| Formula | Symmetry | Case | Functional | Energy of formation [eV per atom] |
|---|---|---|---|---|
| Th2CuAgP2O2 | P-4m2, #115 | - | DFT-PBEsol | -2.00 |
| MgZnC | P3m1, #156 | superlattice with a 3 + 3 repeat | DFT-PBEsol | 0.44 |